Computed values

r²SCAN gives Ca3YZr2As6 in No. 12 a unscreened plasma energy of free electrons of 2.62 eV, a least unscreened plasma energy over polarisations of 2.12 eV, a lowest plasmon of 16.28 eV, a sunlight absorbed by an opaque piece of 61 %, a daylight through a 10 nm film of 41 % and a width of hyperbolic range of 0.00 eV.
r2SCAN+rVV10 gives LaAlBi2 in No. 191 a unscreened plasma energy of free electrons of 3.03 eV, a least unscreened plasma energy over polarisations of 2.04 eV, a lowest plasmon of 13.39 eV, a plasmonic quality −ε1/ε2 at 633 nm of 0.07, a sunlight absorbed by an opaque piece of 42 % and a daylight through a 10 nm film of 27 %.
r²SCAN gives AgSF in P-1 a unscreened plasma energy of free electrons of 2.00 eV, a least unscreened plasma energy over polarisations of 0.47 eV, a lowest plasmon of 3.01 eV, a width of clear window above plasmon of 0.00 eV, a sunlight absorbed by an opaque piece of 59 % and a daylight through a 10 nm film of 56 %.
r²SCAN gives Ti2WZn in P4/mmm a unscreened plasma energy of free electrons of 4.43 eV, a least unscreened plasma energy over polarisations of 3.68 eV, a lowest plasmon of 15.48 eV, a sunlight absorbed by an opaque piece of 44 %, a daylight through a 10 nm film of 21 % and a width of hyperbolic range of 0.00 eV.
r²SCAN predicts that CaIrZn11 in No. 12 has a unscreened plasma energy of free electrons of 4.90 eV, a least unscreened plasma energy over polarisations of 3.98 eV, a lowest plasmon of 12.59 eV, a plasmonic quality −ε1/ε2 at 633 nm of 0.59, a sunlight absorbed by an opaque piece of 30 % and a daylight through a 10 nm film of 23 %.
r²SCAN predicts that MnNiRh4Ga2 in No. 123 has a unscreened plasma energy of free electrons of 3.97 eV, a least unscreened plasma energy over polarisations of 3.86 eV, a lowest plasmon of 16.73 eV, a sunlight absorbed by an opaque piece of 43 %, a daylight through a 10 nm film of 19 % and a width of hyperbolic range of 0.00 eV.
r²SCAN predicts that Hf3Au2Zn4 in No. 12 has a unscreened plasma energy of free electrons of 4.38 eV, a least unscreened plasma energy over polarisations of 3.37 eV, a lowest plasmon of 14.93 eV, a plasmonic quality −ε1/ε2 at 633 nm of 0.06, a sunlight absorbed by an opaque piece of 43 % and a daylight through a 10 nm film of 25 %.
r²SCAN predicts that CaYNi2As2 in No. 164 has a unscreened plasma energy of free electrons of 3.54 eV, a least unscreened plasma energy over polarisations of 0.59 eV, a lowest plasmon of 15.21 eV, a sunlight absorbed by an opaque piece of 51 %, a daylight through a 10 nm film of 39 % and a width of hyperbolic range of 0.15 eV.
r²SCAN predicts that Zr5MoN6 in C2/m has a unscreened plasma energy of free electrons of 5.57 eV, a least unscreened plasma energy over polarisations of 4.65 eV, a lowest plasmon of 3.45 eV, a width of clear window above plasmon of 0.00 eV, a plasmonic quality −ε1/ε2 at 633 nm of 0.97 and a sunlight absorbed by an opaque piece of 30 %.
r²SCAN gives Cu7Ag in No. 65 a unscreened plasma energy of free electrons of 8.52 eV, a least unscreened plasma energy over polarisations of 8.36 eV, a plasmonic quality −ε1/ε2 at 633 nm of 1.4, a sunlight absorbed by an opaque piece of 19 %, a daylight through a 10 nm film of 41 % and a width of hyperbolic range of 0.00 eV.
r²SCAN gives ZrNbAl6 in P4/mmm a unscreened plasma energy of free electrons of 2.97 eV, a least unscreened plasma energy over polarisations of 2.57 eV, a lowest plasmon of 16.89 eV, a sunlight absorbed by an opaque piece of 49 %, a daylight through a 10 nm film of 19 % and a width of hyperbolic range of 0.00 eV.
r²SCAN predicts that CaMg in No. 221 has a unscreened plasma energy of free electrons of 5.99 eV, a lowest plasmon of 9.74 eV, a plasmonic quality −ε1/ε2 at 633 nm of 0.69, a sunlight absorbed by an opaque piece of 30 %, a daylight through a 10 nm film of 42 % and a mean interband ε2 from 800 to 2500 nm of 7.1.
r²SCAN predicts that Nb3In in No. 123 has a unscreened plasma energy of free electrons of 3.84 eV, a least unscreened plasma energy over polarisations of 3.06 eV, a lowest plasmon of 18.98 eV, a sunlight absorbed by an opaque piece of 41 %, a daylight through a 10 nm film of 15 % and a width of hyperbolic range of 0.00 eV.
r²SCAN gives La2YAl3 in Cmmm a unscreened plasma energy of free electrons of 3.22 eV, a least unscreened plasma energy over polarisations of 3.04 eV, a lowest plasmon of 12.46 eV, a plasmonic quality −ε1/ε2 at 633 nm of 0.30, a sunlight absorbed by an opaque piece of 39 % and a daylight through a 10 nm film of 19 %.
r2SCAN+rVV10 gives ScSnTe3 in P21/m a unscreened plasma energy of free electrons of 2.15 eV, a least unscreened plasma energy over polarisations of 1.54 eV, a lowest plasmon of 15.82 eV, a sunlight absorbed by an opaque piece of 64 %, a daylight through a 10 nm film of 39 % and a width of hyperbolic range of 0.00 eV.
r²SCAN gives SrCaAg in Pnma a unscreened plasma energy of free electrons of 3.04 eV, a least unscreened plasma energy over polarisations of 2.69 eV, a lowest plasmon of 4.25 eV, a width of clear window above plasmon of 0.00 eV, a plasmonic quality −ε1/ε2 at 633 nm of 1.5 and a sunlight absorbed by an opaque piece of 29 %.
r²SCAN predicts that Ba8PdPt2In in No. 10 has a unscreened plasma energy of free electrons of 1.72 eV, a least unscreened plasma energy over polarisations of 1.50 eV, a lowest plasmon of 5.97 eV, a plasmonic quality −ε1/ε2 at 633 nm of 0.69, a sunlight absorbed by an opaque piece of 49 % and a daylight through a 10 nm film of 54 %.
r²SCAN gives Pt4GaSi in P4/mmm a unscreened plasma energy of free electrons of 6.16 eV, a lowest plasmon of 20.62 eV, a plasmonic quality −ε1/ε2 at 633 nm of 0.30, a sunlight absorbed by an opaque piece of 36 %, a daylight through a 10 nm film of 21 % and a width of hyperbolic range of 0.00 eV.
r²SCAN gives SrNi10P6 in No. 62 a unscreened plasma energy of free electrons of 1.62 eV, a least unscreened plasma energy over polarisations of 1.32 eV, a lowest plasmon of 18.93 eV, a plasmonic quality −ε1/ε2 at 633 nm of 0.25, a sunlight absorbed by an opaque piece of 42 % and a daylight through a 10 nm film of 29 %.
r²SCAN predicts that Sc2Au2Zn15 in No. 166 has a unscreened plasma energy of free electrons of 4.15 eV, a least unscreened plasma energy over polarisations of 3.90 eV, a lowest plasmon of 12.42 eV, a plasmonic quality −ε1/ε2 at 633 nm of 0.06, a sunlight absorbed by an opaque piece of 35 % and a daylight through a 10 nm film of 21 %.
r²SCAN gives La2Ni2In in P4/mbm a unscreened plasma energy of free electrons of 3.61 eV, a least unscreened plasma energy over polarisations of 3.34 eV, a lowest plasmon of 12.28 eV, a plasmonic quality −ε1/ε2 at 633 nm of 0.14, a sunlight absorbed by an opaque piece of 39 % and a daylight through a 10 nm film of 24 %.
r²SCAN predicts that LaCu6P2 in No. 123 has a unscreened plasma energy of free electrons of 5.08 eV, a least unscreened plasma energy over polarisations of 4.59 eV, a lowest plasmon of 15.01 eV, a plasmonic quality −ε1/ε2 at 633 nm of 0.06, a sunlight absorbed by an opaque piece of 43 % and a daylight through a 10 nm film of 32 %.
r²SCAN predicts that La3Pd2Cu3 in Cmcm has a unscreened plasma energy of free electrons of 2.81 eV, a least unscreened plasma energy over polarisations of 2.32 eV, a lowest plasmon of 10.54 eV, a plasmonic quality −ε1/ε2 at 633 nm of 0.43, a sunlight absorbed by an opaque piece of 42 % and a daylight through a 10 nm film of 39 %.
r²SCAN predicts that CaHfNi2 in No. 123 has a unscreened plasma energy of free electrons of 4.61 eV, a least unscreened plasma energy over polarisations of 3.92 eV, a lowest plasmon of 12.66 eV, a plasmonic quality −ε1/ε2 at 633 nm of 0.15, a sunlight absorbed by an opaque piece of 41 % and a daylight through a 10 nm film of 37 %.